Simulation summary

wurtzite MgO (P63mc), neutral H interstitial, 36-atom cell by GGA-PBEsol -> largest shift of a host atom 0.781 Å
ferroelectric LiNbO3 (R3c), neutral Li interstitial, 40-atom cell by GGA-PBEsol -> largest shift of a host atom 0.432 Å
Pt5CdAs (P4/mmm), lead substitutional on arsenic (PbAs), substituted fraction x = 1/4 by WC -> density of states within about 0.4 eV of the Fermi level 0.502 states/eV per atom
ScInN2 (Pmmn), (010) surface, 6.8 Å film by LDA -> electron affinity 3.03 eV
NaCuAs (P63/mmc), neutral As vacancy, 24-atom cell, from the pure elements by PET-MAD-S 1.6 (machine-learned potential) -> defect formation energy 1.94 eV
zinc-blende Si0.5Ge0.5 (F-43m), (110) slab, H-passivated thin film, t = 17.6 Å by GGA-PBEsol -> calculated band gap 0.73 eV [experimental value: Si0.5Ge0.5 (alloy, amorphous): optical gap = 1.45 eV (film, hydrogenated a-Si,Ge:H, about 50 at.% Ge, glow discharge, Tauc plot)]
TiW3 (C2/m), (100) slab, film thickness 13.4 Å by GGA-PBEsol -> surface energy 3.24 J/m²
ZrTiSn2S8, freestanding sheet by GGA-PBE -> electron affinity 6.34 eV